wurtzite BeSe in P6₃mc, hexagonal; HSE06; complexity factor of the holes in HSE06 0.9; hole mass in HSE06, in the lightest direction 0.51 mₑ; hole mass in HSE06, in the heaviest direction 1.06 mₑ; least vertical distance from the holes' band to the next, near its edge, in HSE06 0.08 eV; assured complexity factor of the holes in HSE06 0.9; assured density-of-states mass of the holes in HSE06 0.57 mₑ
Ag₂HgSiTe₂Se₂ in C2, monoclinic; HSE06; complexity factor of the holes in HSE06 1.1; hole mass in HSE06, in the lightest direction 0.27 mₑ; hole mass in HSE06, in the heaviest direction 1.78 mₑ; least vertical distance from the holes' band to the next, near its edge, in HSE06 0.16 eV; assured complexity factor of the holes in HSE06 1.1; assured density-of-states mass of the holes in HSE06 0.49 mₑ
TlGeCl₃ in P2₁2₁2₁, orthorhombic; HSE06; complexity factor of the holes in HSE06 1.7; hole mass in HSE06, in the lightest direction 0.49 mₑ; hole mass in HSE06, in the heaviest direction 4.81 mₑ; least vertical distance from the holes' band to the next, near its edge, in HSE06 0.38 eV; assured complexity factor of the holes in HSE06 1.7; assured density-of-states mass of the holes in HSE06 1.49 mₑ
Be₂Ga₅P₅Se₂ in R3m, rhombohedral; HSE06; complexity factor of the holes in HSE06 1.1; hole mass in HSE06, in the lightest direction 0.49 mₑ; hole mass in HSE06, in the heaviest direction 46.69 mₑ; least vertical distance from the holes' band to the next, near its edge, in HSE06 0.06 eV; assured complexity factor of the holes in HSE06 1.1; assured density-of-states mass of the holes in HSE06 0.77 mₑ
CuAl₂AsSe₂ in I-4m2, tetragonal; HSE06; complexity factor of the holes in HSE06 0.8; hole mass in HSE06, in the lightest direction 0.78 mₑ; hole mass in HSE06, in the heaviest direction 1.00 mₑ; least vertical distance from the holes' band to the next, near its edge, in HSE06 0.07 eV; assured complexity factor of the holes in HSE06 0.8; assured density-of-states mass of the holes in HSE06 0.75 mₑ
AgAl₅Te₈ in P-42m, tetragonal; HSE06; complexity factor of the holes in HSE06 4.2; hole mass in HSE06, in the lightest direction 0.57 mₑ; hole mass in HSE06, in the heaviest direction 43.39 mₑ; least vertical distance from the holes' band to the next, near its edge, in HSE06 0.02 eV; assured complexity factor of the holes in HSE06 2.2; assured density-of-states mass of the holes in HSE06 1.30 mₑ
MgGa₂Te₄ in I-4, tetragonal; HSE06; complexity factor of the holes in HSE06 2.2; hole mass in HSE06, in the lightest direction 0.65 mₑ; hole mass in HSE06, in the heaviest direction 0.69 mₑ; least vertical distance from the holes' band to the next, near its edge, in HSE06 0.01 eV; assured complexity factor of the holes in HSE06 2.2; assured density-of-states mass of the holes in HSE06 1.13 mₑ
InAlP2 in I-42d; HSE06; complexity factor of the holes in HSE06 1.8; hole mass in HSE06, in the lightest direction 0.61 mₑ; hole mass in HSE06, in the heaviest direction 0.68 mₑ; least vertical distance from the holes' band to the next, near its edge, in HSE06 0.01 eV; assured complexity factor of the holes in HSE06 1.8; assured density-of-states mass of the holes in HSE06 0.96 mₑ
AgZn₂AlTe₄ in I-42m, tetragonal; HSE06; complexity factor of the holes in HSE06 1.0; hole mass in HSE06, in the lightest direction 0.45 mₑ; hole mass in HSE06, in the heaviest direction 0.56 mₑ; least vertical distance from the holes' band to the next, near its edge, in HSE06 0.00 eV; assured complexity factor of the holes in HSE06 1.0; assured density-of-states mass of the holes in HSE06 0.53 mₑ
TmAuS₂ in R-3m, rhombohedral; HSE06 (remark: without spin-orbit coupling); complexity factor of the holes in HSE06 2.0; hole mass in HSE06, in the lightest direction 0.41 mₑ; hole mass in HSE06, in the heaviest direction 0.68 mₑ; least vertical distance from the holes' band to the next, near its edge, in HSE06 0.00 eV; assured complexity factor of the holes in HSE06 2.0; assured density-of-states mass of the holes in HSE06 0.89 mₑ
YInS₂ in R-3m, rhombohedral; HSE06; complexity factor of the holes in HSE06 1.2; hole mass in HSE06, in the lightest direction 0.16 mₑ; hole mass in HSE06, in the heaviest direction 0.53 mₑ; least vertical distance from the holes' band to the next, near its edge, in HSE06 1.72 eV; assured complexity factor of the holes in HSE06 1.2; assured density-of-states mass of the holes in HSE06 0.35 mₑ
MgBe₃Te₄ in I-42m, tetragonal; HSE06; complexity factor of the holes in HSE06 0.9; hole mass in HSE06, in the lightest direction 0.52 mₑ; hole mass in HSE06, in the heaviest direction 0.56 mₑ; least vertical distance from the holes' band to the next, near its edge, in HSE06 0.04 eV; assured complexity factor of the holes in HSE06 0.9; assured density-of-states mass of the holes in HSE06 0.50 mₑ
ZnBeTe2 in I-42d; HSE06; complexity factor of the holes in HSE06 2.1; hole mass in HSE06, in the lightest direction 0.42 mₑ; hole mass in HSE06, in the heaviest direction 0.42 mₑ; least vertical distance from the holes' band to the next, near its edge, in HSE06 0.00 eV; assured complexity factor of the holes in HSE06 2.1; assured density-of-states mass of the holes in HSE06 0.69 mₑ
ordered BeSe₀.₅S₀.₅ in P6₃mc, hexagonal; HSE06; complexity factor of the holes in HSE06 1.1; hole mass in HSE06, in the lightest direction 0.42 mₑ; hole mass in HSE06, in the heaviest direction 1.78 mₑ; least vertical distance from the holes' band to the next, near its edge, in HSE06 0.09 eV; assured complexity factor of the holes in HSE06 1.1; assured density-of-states mass of the holes in HSE06 0.61 mₑ
Be₂AlCN in P6₃/mmc, hexagonal; HSE06; complexity factor of the holes in HSE06 1.3; hole mass in HSE06, in the lightest direction 0.21 mₑ; hole mass in HSE06, in the heaviest direction 0.91 mₑ; least vertical distance from the holes' band to the next, near its edge, in HSE06 0.10 eV; assured complexity factor of the holes in HSE06 1.3; assured density-of-states mass of the holes in HSE06 0.52 mₑ
SrMgSbF in R-3m, rhombohedral; HSE06; complexity factor of the holes in HSE06 2.5; hole mass in HSE06, in the lightest direction 0.31 mₑ; hole mass in HSE06, in the heaviest direction 36.56 mₑ; least vertical distance from the holes' band to the next, near its edge, in HSE06 0.35 eV; assured complexity factor of the holes in HSE06 2.5; assured density-of-states mass of the holes in HSE06 0.87 mₑ